Computed values

cubic Pt5 Y1 (F-43m) | PBEsol | enthalpy of formation: -0.59 eV/atom
orthorhombic C3 W4 (Cmmm), lattice fixed to that of V4C3 | PBEsol | EPC constant λ: 0.703 | electron mean free path at 300 K: 4.522 nm
monoclinic Al5 Ti1 (C2/m) | r2SCAN (remark: doubtful) | polarization-averaged intraband plasma energy: 5.248 eV
hexagonal C2 S1 Ta3 (P63/mmc) | PBEsol | D(E) averaged from about 0.4 eV below to about 0.4 eV above E_F: 0.330 states/eV per atom | Voigt–Reuss–Hill shear modulus: 159.1 GPa | isotropic Young's modulus in the Voigt–Reuss–Hill (VRH) scheme: 400.1 GPa | C11: 468.4 GPa | C12: 169.0 GPa | C13: 200.2 GPa